First-principles data

transition-state theory on optB88-vdW//r2SCAN+rVV10 gives the reaction Et2S → C2H5S* + C2H5* (Et2S = diethyl sulfide) on clean Cu(111) (0.88 nm² periodic slab, gas held at 10 Pa) (remark: r2SCAN+rVV10 missed its lab check on sticking probabilities; a structure isn't fully relaxed; the product can fall back, so it assumes a further step that takes 1 s; with estimated vibrations) a log10 of the site-normalised net rate (s⁻¹) at 150 °C, parallel reactions not considered of -4.6, a log10 of the site-normalised net rate (s⁻¹) at 250 °C, parallel reactions not considered of -5.6, a log10 of the site-normalised net rate (s⁻¹) at 350 °C, parallel reactions not considered of -6.8 and a log10 of the site-normalised net rate (s⁻¹) at 450 °C, parallel reactions not considered of -7.6. rev-vdW-DF2 gives the reaction Mo(NH2)F* → Mo(NH2)* + F* on Mo/N-terminated β-Mo2N(001) (remark: this method missed its lab check; the program warned about an electronic state) a barrier height from the adsorbed reactant to the transition state of 1.09 eV. ωB97M-V//ωB97X-D3(BJ) gives the MoH(O)2Br···SiH3SiH2Br product complex formed by gas-phase ligand exchange between MoO2Br2 and Si2H6 (spin multiplicity 1) (remark: not checked against measurements) a ΔH_298 with respect to the isolated reactants of 23.4 kJ mol⁻¹. r²SCAN predicts that an O atom (bonded to 2 In and 2 Zn; 2.54 Å from the defect) at an O vacancy (charge 0; the missing O was bonded to 2 In, 1 Ga and 1 Zn; nearest metals Ga at 1.5 Å, Zn at 2.2 Å, In at 2.3 Å, In at 2.8 Å and Ga at 3.3 Å) in amorphous InGaZnO4 quenched at 270 K/ps (remark: not checked against measurements; a learned potential made the glass; with the core hole its sign may differ) has an initial-state contribution to the O 1s binding energy shift from the average over O atoms in the defect-free film of -0.34 eV and an initial-state O 1s core-level binding energy shift relative to the same atom in the defect-free structure of 0.23 eV. r2SCAN+rVV10 gives the reaction Cl* + H* → HCl(g) (recombinative desorption) at neighbouring atoms of two dimers in one row (Si-Cl and Si-H) on otherwise H-covered Si(001)-(2×1) with an in-plane strain of +3.0% (surface cell area 2.51 nm²) a ΔE_ZPE of activation of -0.08 eV and a ΔE_ZPE of the reaction, with the products at infinite separation of -0.08 eV. DFT-LDA gives layered hexagonal GaN (layers constrained to be planar) doped with 6.25% Ca on the cation sublattice and charge-compensated by 2.08% vacancies on the N sublattice (cell and ions relaxed to zero stress, single Ga45Ca3N47 SQS cell) (remark: not checked against measurements) a lattice constant a of 3.333 angstrom and a unit-cell parameter c of 4.593 angstrom. r2SCAN+rVV10 predicts that a free-standing (111) slab of monoclinic (P21/c) Hf0.5Zr0.5O2 with 8 cation layers (hafnium and zirconium occupying alternate planes, 4 H2O added to each face of the 49 Å² cell) (remark: the same calculation in HSE06 missed its lab check; sensitive to the arrangement of H; the k-mesh can miss a band edge) has an E_vac − E_VBM(bulk) on the side with the higher vacuum level of 6.44 eV and an ionization energy from the bulk VBM at the surface with the lower vacuum level of 6.30 eV. optB88-vdW//rev-vdW-DF2 predicts that the bond scission of adsorbed AlI3 that gives AlI2* and I* on molybdenum (321) (remark: the same calculation in rev-vdW-DF2 missed its lab check; it probably has a faster way to split; no saddle, as the path falls straight to the products; a reactant or product has no intact minimum; further bonds break past the saddle) has an Ea,app along the proposed path (gas-phase reactant as reference) of -4.90 eV. TASK predicts that an O vacancy with 2 Al in place of Hf and Zr beside it near the interface of orthorhombic Hf0.5Zr0.5O2(100) on amorphous SiO2 (0.3 Å into the orthorhombic Hf0.5Zr0.5O2 from interface 1) (remark: one site in one model; the same calculation in HSE06 missed its lab check) has a CTL (+2/0) relative to the o-Hf0.5Zr0.5O2 VBM of 0.65 eV and a CTL (0/-2) relative to the o-Hf0.5Zr0.5O2 VBM of 3.99 eV. ωB97X-D3(BJ) gives gaseous P(vinyl)⁺ (doublet, rearranged, cation of: vinylphosphorus) a q_Hirshfeld(P) of 0.59 e and a Hirshfeld spin density on P of 0.92. RPBE//rev-vdW-DF2 gives H loss from SiHI2* to give SiI2* and H* on the Si-terminated (210) facet of TiSi (axis convention b < c < a) (remark: a bond is so stretched that an adsorbate may be little more than its pieces; the barrier may be far too high, as the path may not begin at the reactant's lowest pose) a barrier height from the adsorbed reactant to the transition state of 0.48 eV. rev-vdW-DF2 predicts that the loss of one H atom from adsorbed NH2NH to the Ru(0001) surface, leaving NHNH* and H*, at a fluorine precoverage of 9.8 atoms per nm² (1.02 nm² surface supercell) (remark: this method missed its lab check on clean surfaces' barriers) has a barrier height from the adsorbed reactant to the transition state of 1.99 eV, an Ea of the reverse step, with the products adsorbed apart as the reference of 1.03 eV and a transition-state energy relative to that on the clean surface, both referenced to the gas phase of 0.19 eV. r2SCAN+rVV10 gives hydroxylated rutile SnO2(110), with 4.7 terminal OH and 4.7 bridging OH per nm², after adsorbing 0.8 HCl per nm² (1.29 nm² cell) (remark: sensitive to the slab's thickness) an initial mean Bader charge of surface O later bonded to 1 added H of -1.24 e and a mean Bader charge of surface O bonded to 1 added H, after modification of -1.26 e. r2SCAN ΔSCF on r2SCAN+rVV10 geometries gives a C atom (in C2H3O2; bonded to 2 O and C) of reacted acetic acid (split into C2H3O2 (on Al) and H (on O)) on bare (0001) surface of α-Al2O3 (coverage 0.73 × 10¹⁴ cm⁻²) (remark: not checked against measurements; other products may be lower; less sure, as electrons probably drifted into a level that the hole pulls down) a C 1s core-level shift with respect to C bound to 2 O and another C in gaseous AcOH of -1.24 eV and a ΔBE_final-state(C 1s) vs. C bonded to 2 O and C in AcOH(g) of -1.41 eV. RPBE//rev-vdW-DF2 predicts that the reaction RhCl(PF3)2* → RhCl(PF3)* + PF3* on Rh(111) precovered with 6.4 CH3 per nm² (1.57 nm² cell) (remark: the barrier may be too high, as the path starts above the reactants' lowest state) has a barrier height from the adsorbed reactant to the transition state of 0.97 eV, a transition-state energy relative to the gas-phase reactant of 0.46 eV and a transition-state energy relative to that on the clean surface, both referenced to the gas phase of 1.87 eV. HSE gives Li(C) in diamond (carbon) (using elemental reference phases for the atomic chemical potentials) (remark: not checked against measurements) a defect formation energy of the -3 charge state for EF at the valence band edge of 18.66 eV. RPBE//rev-vdW-DF2 gives scission of chemisorbed Mo(OH) into adsorbed Mo and adsorbed OH on Si-terminated Mo3Si(110) (remark: this method puts whole depositions too far uphill) a reaction energy relative to isolated adsorbed species, without coadsorbate interactions of 0.59 eV. LAK on r2SCAN geometries gives an In atom (bonded to 5 O; 3.98 Å from the defect) at interstitial H (charge +1; as a hydroxyl; nearest metals Zn at 2.2 Å, Zn at 2.3 Å, In at 2.4 Å, Zn at 2.8 Å and In at 2.9 Å) in amorphous InZnO_x (In/Zn = 1/1) (remark: such values missed their lab check, which had only other elements; a learned potential made the glass) a ¹¹⁵In nuclear quadrupole coupling constant (C_Q) of -297 MHz. transition-state theory on HSE06-D3(BJ)//r2SCAN+rVV10 gives ethanol adsorbed on amorphous SiO2 with 4.1 OH per nm² (1.45 nm² cell) (remark: not checked against measurements; one patch of a glass that a learned potential made; the slab has a lower form) an Arrhenius Ea for molecular desorption at 250 °C of 0.91 eV, a log10 of the rate coefficient for molecular desorption in s⁻¹ at 150 °C of 6.1, a log10 of the rate coefficient for molecular desorption in s⁻¹ at 250 °C of 8.2, a log10 of the rate coefficient for molecular desorption in s⁻¹ at 350 °C of 9.6 and a log10 of the rate coefficient for molecular desorption in s⁻¹ at 450 °C of 10.6. HSE06 on r2SCAN geometries gives a Zn atom (bonded to 4 O; 3.96 Å from the defect) at an O vacancy (charge 0; the missing O was bonded to 1 In, 1 Ga and 1 Zn; nearest metals Zn at 1.5 Å, Ga at 1.7 Å, In at 2.1 Å, Ga at 2.9 Å and Zn at 3.5 Å) in In-Ga-Zn oxide (amorphous, 2:1:1 metal atomic ratio) (remark: such values missed their lab check; a learned potential made the glass) a ⁶⁷Zn quadrupolar coupling constant C_Q of -23.5 MHz. r2SCAN+rVV10 predicts that Zn-Ti co-doped wurtzite GaN with 25% Zn and 25% Ti on the cation sites (stress-free, one Ga24Zn12Ti12N48 SQS, homogeneous ferroelectric reversal along the path through the layered-hexagonal nonpolar reference) (remark: not checked against measurements) has a switching barrier Eb of 227.5 meV per formula unit, an end-point energy difference of the switching path (final minus initial) at fixed dopant arrangement of 10.0 meV per formula unit and a Ps along c (ΔP/2) of 127.4 μC/cm². TASK on r2SCAN geometries predicts that InP (F-43m) with Te replacing 3.12% of the P atoms (6.1×10²⁰ cm⁻³) (regular array of uncharged dopant atoms, r2SCAN+rVV10-optimized cell of the undoped host, spin-orbit effects omitted) (remark: not checked against measurements) has a VBM shift upon doping, with host-core alignment of -0.043 eV, a valence-band-edge spectral weight after doping of 99 %, a projection of the VBM state onto Te of 2.8 %, an energy shift of the bottom of the conduction band on doping, with the cores of the host atoms lined up of -0.049 eV, a Bloch spectral weight of the CB edge of 97 % and a Te contribution to the conduction band minimum of 0.6 %. ωB97M-V//ωB97X-D3(BJ) predicts that removal of one neutral fluorine atom from WF2Cl2⁺ in vacuum to leave WFCl2⁺ (remark: not checked against measurements; a ground state's spin is unsure) has an energy of dissociation at 0 K of 5.06 eV. PBEsol ΔSCF on r2SCAN+rVV10 geometries gives a Zr atom (in C9H17N2Zr; bonded to 2 N and 5 C, and to 2 O of the surface) of the adsorbed product of the step O-H* + ZrCp(NMe2)3 → O-Zr(C5H5)(NMe2)2* + HNMe2 on hydroxylated monoclinic ZrO2(-111) surface (4.5 bridging OH/nm²) (coverage 0.75 × 10¹⁴ cm⁻²) (remark: its lab check passed, but had no case like this; the product may have lower forms; less sure for a transition metal in a compound) a Zr 3d5/2 binding energy shift relative to the substrate peak of -0.37 eV. r2SCAN+rVV10 gives the band of the antisymmetric C-H stretch of CH3 bonded to N (the higher in wavenumber of 2 such; 2 modes per cell) at the reacting site after the step O-H* + SiMe2(NMe2)2 → O-SiMe2(NMe2)* + HNMe2 on hydroxylated (-111) face of monoclinic-phase HfO2 with singly coordinated OH at 2.3 nm⁻² and bridging OH at 2.3 nm⁻² (1.3 nm² supercell) (remark: the product may have lower forms) an average bond length for the stretching mode of 1.090 angstrom and a longitudinal Cartesian force constant between the bonded atoms of 30.6 eV/Å². scalar-relativistic PBE0 gives an isolated Ta⁰–Ta⁰ atom pair (spin treatment: unrestricted, state: lowest found) (remark: unlike r2SCAN's) a net number of unpaired electrons at 0.45 Å of 4, a net number of unpaired electrons at 1.8 Å of 2 and a net number of unpaired electrons at 2 Å of 2. r2SCAN + a Boltzmann size-effect model predicts that Ti3B4 in Immm ((111) top surface, current along [1-10], single crystal with fully diffuse surfaces) (remark: not checked against measurements; its bulk resistivity comes from a calculation that missed its lab check) has a ρ(295 K) of a square wire, w = h = 5 nm of 40.4 μΩ-cm, a ρ(295 K) of a square wire, w = h = 10 nm of 26.4 μΩ-cm and a ρ(295 K) of a square wire, w = h = 20 nm of 19.3 μΩ-cm. PBE0-D3(BJ)//ωB97X-D3(BJ) gives e + Ni(N2) → N2+ + Ni- + e (ion-pair production, gas phase) (remark: not checked against measurements) a reaction threshold energy from thermochemistry at 0 K of 15.02 eV. ωB97M-V without VV10//ωB97X-D3(BJ) gives gaseous Mo(EtCp)2H (name: bis(ethylcyclopentadienyl)hydridomolybdenum) a dipole moment μ of 0.36 D. r2SCAN+rVV10 gives SiH(NMe2)3 adsorbed on bare CoSi2(111), ending in a Si-Co-Si trilayer (intact molecule, surface coverage 0.91 nm^-2) (remark: at best metastable, as a reacted form is lower in r2SCAN+rVV10) a surface deformation energy of 0.15 eV, an energy cost of distorting the adsorbate from its free geometry to its adsorbed geometry of 0.97 eV, an interaction energy (E_int) of the distorted fragments, adsorbate and surface of -2.51 eV and a nonlocal vdW term of the adsorption energy of -0.81 eV. TASK gives interstitial-type H defect near the interface of a monoclinic HfO2(001) layer on non-crystalline SiO2 (host a-SiO2, depth from interface 1: 1.5 Å, bonded neighbors: 1 O at q = +1, 1 Hf and 1 Si at q = -1) (remark: one site in one model; a metastable level in HSE06; the H stays a proton, with its electrons on the stack's own atoms; the same calculation in HSE06 missed its lab check) an Et − EV (+1/0, m-HfO2) of 4.93 eV and an Et − EV (0/-1, m-HfO2) of 2.23 eV. optB88-vdW//rev-vdW-DF2 gives the reaction Ir(acac)3(g) + 9/2 N2H4(g) → Ir(s) + 9 HCN(g) + 6 CO(g) + 15 H2(g) (acac: acetylacetonate) (remark: this method missed its lab check, putting depositions too far uphill) a ΔE_rxn (electronic) of 18.51 eV, a reaction Gibbs energy at 200 °C with all gaseous species at partial pressures of 1 bar of -2.45 eV, a reaction Gibbs energy at 300 °C with all gaseous species at partial pressures of 1 bar of -5.92 eV and a reaction Gibbs energy at 400 °C with all gaseous species at partial pressures of 1 bar of -9.42 eV.